Simulation summary

GaCoMn2 (P4mm, #99); r2SCAN; density: 7.668 g cm⁻³; mean nearest-neighbor separation: 2.524 Å; cell parameter a: 2.982 Å; unit cell dimension c: 5.810 Å; average Ga-site bond length (14 nearest neighbors): 2.726 Å
Al2CuZr (P4/mmm, #123); PBEsol; lowest Γ-point phonon frequency excluding acoustic modes (imaginary reported as negative): 115.2 1/cm
AgFrF5 (C2/m, #12); PBEsol; volume: 18.6 Å^3/atom
CaLaGa2Si2 (P-3m1); r2SCAN; density of electronic states g(E) within roughly 0.4 eV on either side of the Fermi level: 0.349 states/eV per atom; ω_max(Γ) of the simulation cell: 373.3 1/cm
InPdTi (P63/mmc, #194); r2SCAN; density of electronic states g(E) within roughly 0.2 eV on either side of the Fermi level: 0.712 states/eV per atom; unscreened plasma energy averaged over polarisation directions: 4.553 eV; basal-plane Drude plasma energy ħω_p: 2.815 eV; bare c-axis plasma frequency ω_p,c: 6.807 eV; orientation-averaged ρλ product: 11.14 10⁻¹⁶ Ω m²; basal-plane resistivity scaling figure of merit (ρ_0λ): 25.84 10⁻¹⁶ Ω m²
BaSr3SSe3 (Pmmm); rMS-RPBEl; ΔH_f: -2.09 eV per atom
FePbF6 (Fm-3m); r2SCAN; volume: 18.0 Å^3/atom
NiCu2SiSe2Te2 (C2, #5); LDA; density of electronic states g(E) within roughly 0.2 eV on either side of the Fermi level: 0.707 states/eV per atom